Computed values

Formula; Symmetry; Method; Result
Sr₃Ni; Cmcm; r²SCAN+rVV10; "geometric thickness of one layer (without vdW radii) 4.33 Å; interlayer d-spacing of the bulk 6.97 Å; shortest interlayer contact 4.34 Å"
Ca₃GeBr₈; R3̄m; r²SCAN+rVV10; "geometric thickness of one layer (without vdW radii) 3.17 Å; layer strain upon isolation from the bulk -0.3 %; interlayer d-spacing of the bulk 6.25 Å; shortest interlayer contact 3.92 Å"
LuHCl; R3̄m; r²SCAN+rVV10; "geometric thickness of one layer (without vdW radii) 5.96 Å; layer strain upon isolation from the bulk 0.0 %; interlayer d-spacing of the bulk 8.94 Å; shortest interlayer contact 3.65 Å"
Y4N3; R-3m; r²SCAN+rVV10; "geometric thickness of one layer (without vdW radii) 8.21 Å; layer strain upon isolation from the bulk -0.2 %; interlayer d-spacing of the bulk 11.49 Å; shortest interlayer contact 3.86 Å"
Hf₂NbSe₆; C2/m; r²SCAN+rVV10; "geometric thickness of one layer (without vdW radii) 3.19 Å; layer strain upon isolation from the bulk 0.0 %; interlayer d-spacing of the bulk 6.36 Å; shortest interlayer contact 3.80 Å"
Cu₂CrSe₄; I4̄2m; r²SCAN+rVV10; "geometric thickness of one layer (without vdW radii) 2.78 Å; layer strain upon isolation from the bulk 0.0 %; interlayer d-spacing of the bulk 5.27 Å; shortest interlayer contact 3.67 Å"
Nb₃VS₈; R3̄m; r²SCAN+rVV10; "geometric thickness of one layer (without vdW radii) 3.05 Å; layer strain upon isolation from the bulk 0.0 %; interlayer d-spacing of the bulk 6.02 Å; shortest interlayer contact 3.57 Å"
PdAsSe₄; P2/m; r²SCAN+rVV10; "geometric thickness of one layer (without vdW radii) 3.00 Å; interlayer d-spacing of the bulk 5.87 Å; shortest interlayer contact 3.47 Å"
Pd₃P₂Se₆S₂; P3̄m1; r²SCAN+rVV10; "geometric thickness of one layer (without vdW radii) 9.00 Å; layer strain upon isolation from the bulk -0.3 %; interlayer d-spacing of the bulk 7.35 Å; shortest interlayer contact 3.53 Å"
IrVTe₄; Cm; r²SCAN+rVV10; "geometric thickness of one layer (without vdW radii) 3.73 Å; interlayer d-spacing of the bulk 6.28 Å; shortest interlayer contact 3.70 Å"
NiCoSe₂; P4̄m2; r²SCAN+rVV10; "geometric thickness of one layer (without vdW radii) 2.84 Å; layer strain upon isolation from the bulk 0.4 %; interlayer d-spacing of the bulk 5.36 Å; shortest interlayer contact 3.63 Å"
CdInF3; C2/m; r²SCAN+rVV10; "geometric thickness of one layer (without vdW radii) 5.50 Å; interlayer d-spacing of the bulk 6.92 Å; shortest interlayer contact 2.84 Å"
C₁₃H₁₄Cl₂N₂Pb; P2₁/m; r²SCAN+rVV10; "geometric thickness of one layer (without vdW radii) 4.35 Å; interlayer d-spacing of the bulk 5.44 Å; shortest interlayer contact 2.40 Å"
CuRhF₅; C2/c; r²SCAN+rVV10; "geometric thickness of one layer (without vdW radii) 2.88 Å; interlayer d-spacing of the bulk 4.47 Å; shortest interlayer contact 2.69 Å"
Nb₅S₈; P312; r²SCAN+rVV10; "geometric thickness of one layer (without vdW radii) 22.07 Å; layer strain upon isolation from the bulk 0.0 %; interlayer d-spacing of the bulk 24.92 Å; shortest interlayer contact 3.44 Å"
BaSn3As3; R-3; r²SCAN+rVV10; "geometric thickness of one layer (without vdW radii) 7.08 Å; layer strain upon isolation from the bulk 1.8 %; interlayer d-spacing of the bulk 10.16 Å; shortest interlayer contact 3.69 Å"